Computed values

When GaAs (F-43m) with Sn on 1.56% of the Ga sites (3.4×10²⁰ cm⁻³) (periodic array of neutral dopants, at the undoped r2SCAN lattice, no spin-orbit coupling) is calculated with TASK on r²SCAN geometries (remark: not checked against measurements), the relative band velocity at EF (doped/undoped, with the dopant-array band-folding correction) is 0.99, the Fermi-surface spectral weight of the unfolded band is 97 %, the Sn contribution to the band at the Fermi level is 9.2 % and the contribution of the replaced host atom to the band at the Fermi surface before doping is 1.0 %.

When 2H-MoS2 (P63/mmc) with Ta on 12.5% of the Mo sites (2.3×10²¹ cm⁻³) (bulk layered crystal, periodic array of neutral dopants, at the undoped r2SCAN+rVV10 lattice, no spin-orbit coupling) is calculated with r²SCAN on r²SCAN+rVV10 geometries (remark: not checked against measurements; the band is ill-defined at some k-points), the relative band velocity at EF (doped/undoped, with the dopant-array band-folding correction) is 1.04, the Fermi-surface spectral weight of the unfolded band is 80 %, the Ta contribution to the band at the Fermi level is 3.5 % and the contribution of the replaced host atom to the band at the Fermi surface before doping is 7.7 %.

When SiGe (F-43m) with Sn replacing 0.926% of the Ge atoms (2.2×10²⁰ cm⁻³) (ordered alloy, periodic array of neutral dopants, at the undoped r2SCAN lattice, no spin-orbit coupling) is calculated with r²SCAN (remark: not checked against measurements), the conduction band velocity normalized to the undoped band's at the level one electron per dopant would reach (corrected for the dopant array's band folding) is 1, the unfolded CB spectral weight at EF assuming 1 e⁻ per dopant is 99 %, the fraction of conduction-band weight on tin at the level one electron per dopant would fill to is 0.5 % and the replaced-atom character of the undoped conduction band at the energy corresponding to a filling of one electron per dopant is 0.5 %.

When InP (F-43m) with Ge on 3.12% of the P sites (6.1×10²⁰ cm⁻³) (periodic array of neutral dopants, at the undoped r2SCAN+rVV10 lattice, no spin-orbit coupling) is calculated with LAK on r²SCAN geometries (remark: not checked against measurements; the mass is rough, as the band is strongly mixed), the relative band velocity at EF (doped/undoped, with the dopant-array band-folding correction) is 0.98.

When Sb-doped InGaZnO4 (R3m, 6.25% of Zn sites, 7.7×10²⁰ cm⁻³) (crystal with Ga and Zn in separate layers, periodic array of neutral dopants, at the undoped r2SCAN lattice, site symmetry m, no spin-orbit coupling) is calculated with TASK on r²SCAN geometries (remark: not checked against measurements), the relative band velocity at EF (doped/undoped, with the dopant-array band-folding correction) is 0.90, the Fermi-surface spectral weight of the unfolded band is 91 %, the Sb contribution to the band at the Fermi level is 1.7 % and the contribution of the replaced host atom to the band at the Fermi surface before doping is 0.5 %.

We ran TASK on r²SCAN geometries on Ga-doped Si3Ge (P-4m2, 2.08% of Ge sites substituted, 2.5×10²⁰ cm⁻³) (ordered alloy, periodic array of neutral dopants, at the undoped r2SCAN lattice, no spin-orbit coupling) (remark: not checked against measurements) and found that its relative band velocity at EF (doped/undoped, with the dopant-array band-folding correction) is 0.99, its Fermi-surface spectral weight of the unfolded band is 95 %, its Ga contribution to the band at the Fermi level is 2.2 % and its contribution of the replaced host atom to the band at the Fermi surface before doping is 0.7 %.

When Si3Ge (P-4m2) with In on 4.17% of the Si sites (1.5×10²¹ cm⁻³) (ordered alloy, periodic array of neutral dopants, site beside 2 Si and 2 Ge, at the undoped r2SCAN lattice, site symmetry mm2, no spin-orbit coupling) is calculated with LAK on r²SCAN geometries (remark: not checked against measurements; another form is close in energy, and other methods may prefer it; the band is ill-defined at some k-points; the mass is rough, as the band is strongly mixed), the relative band velocity at EF (doped/undoped, with the dopant-array band-folding correction) is 0.96.

When SiGe (F-43m) with 6.25% of the Si atoms replaced by N (1.5×10²¹ cm⁻³) (ordered alloy, periodic array of neutral dopants, at the undoped r2SCAN lattice, no spin-orbit coupling) is calculated with TASK on r²SCAN geometries (remark: not checked against measurements), the conduction band velocity normalized to the undoped band's at the level one electron per dopant would reach (corrected for the dopant array's band folding) is 0.85, the unfolded CB spectral weight at EF assuming 1 e⁻ per dopant is 62 %, the fraction of conduction-band weight on nitrogen at the level one electron per dopant would fill to is 10 % and the replaced-atom character of the undoped conduction band at the energy corresponding to a filling of one electron per dopant is 3.0 %.